Calculated properties

Compound  Symmetry  Case  Functional  Remark  Initial-state O 1s binding-energy shift from the perfect crystal (one atom 4.2 Å from the defect's centre) [eV]
monoclinic zirconia  P21/c  pair made of a gallium-on-zirconium substitution and an yttrium-on-zirconium substitution, defect charge of -2  DFT-r2SCAN  such values missed their lab check  -0.55